{"compound": "C₂₂H₁₈CuN₁₀O₁₄S₄", "space_group": "P1̄", "method": "r2SCAN+rVV10", "average atomic basin volume of copper from Bader analysis [Å³]": 9.7, "average atomic basin volume of carbon from Bader analysis [Å³]": 8.9, "average atomic basin volume of oxygen from Bader analysis [Å³]": 15.5, "average atomic basin volume of nitrogen from Bader analysis [Å³]": 8.9, "average atomic basin volume of hydrogen from Bader analysis [Å³]": 5.9, "average atomic basin volume of sulfur from Bader analysis [Å³]": 25.2}
{"compound": "ZnGa5Sn", "space_group": "P4/mmm", "method": "r2SCAN", "average atomic basin volume of zinc from Bader analysis [Å³]": 15.0, "average atomic basin volume of gallium from Bader analysis [Å³]": 18.9, "average atomic basin volume of tin from Bader analysis [Å³]": 27.4}
{"compound": "Fe3Ni13", "space_group": "P-6m2", "method": "r2SCAN", "average atomic basin volume of iron from Bader analysis [Å³]": 10.1, "average atomic basin volume of nickel from Bader analysis [Å³]": 10.9}
{"compound": "Mn₄Pd₅Au", "space_group": "C2/m", "method": "r2SCAN", "average atomic basin volume of manganese from Bader analysis [Å³]": 11.3, "average atomic basin volume of palladium from Bader analysis [Å³]": 17.2, "average atomic basin volume of gold from Bader analysis [Å³]": 19.4}
{"compound": "Y10PdAl3", "space_group": "P63/mmc", "method": "r2SCAN", "average atomic basin volume of yttrium from Bader analysis [Å³]": 23.3, "average atomic basin volume of palladium from Bader analysis [Å³]": 37.2, "average atomic basin volume of aluminum from Bader analysis [Å³]": 38.2}
{"compound": "Y₂FeIr₄P₃", "space_group": "P4̄m2", "method": "r2SCAN", "average atomic basin volume of yttrium from Bader analysis [Å³]": 13.9, "average atomic basin volume of iron from Bader analysis [Å³]": 10.9, "average atomic basin volume of iridium from Bader analysis [Å³]": 19.6, "average atomic basin volume of phosphorus from Bader analysis [Å³]": 14.4}
{"compound": "Na2Fe(HPO3)2", "space_group": "Pnma", "method": "r2SCAN+U", "average atomic basin volume of sodium from Bader analysis [Å³]": 8.8, "average atomic basin volume of iron from Bader analysis [Å³]": 9.5, "average atomic basin volume of hydrogen from Bader analysis [Å³]": 10.0, "average atomic basin volume of phosphorus from Bader analysis [Å³]": 3.6, "average atomic basin volume of oxygen from Bader analysis [Å³]": 16.2}
{"compound": "VCoNi₂", "space_group": "Amm2", "method": "r2SCAN", "average atomic basin volume of vanadium from Bader analysis [Å³]": 9.1, "average atomic basin volume of cobalt from Bader analysis [Å³]": 11.4, "average atomic basin volume of nickel from Bader analysis [Å³]": 11.5}